DFT results

r2SCAN molecular dynamics predicts that one impact of a neutral 35 eV Ar atom on surface obtained by adding 13.5 F atoms per nm² to pristine Si(100) with tilted dimers in p(2×2) order (incident along the normal, on a line that passes 0.72 Å from F 1.0 Å above the top and 1.81 Å from Si 0.2 Å below the top, slab at 0 K, depths below the host's highest atom, negative above it) (remark: one trajectory, not a mean) has a substrate kinetic energy Ek at 1 fs of 0.00 eV, a substrate kinetic energy Ek at 6 fs of 0.00 eV, a substrate kinetic energy Ek at 11 fs of 0.04 eV, a substrate kinetic energy Ek at 16.4 fs of 1.71 eV, a substrate kinetic energy Ek at 18.8 fs of 4.73 eV and a substrate kinetic energy Ek at 23.3 fs of 10.16 eV.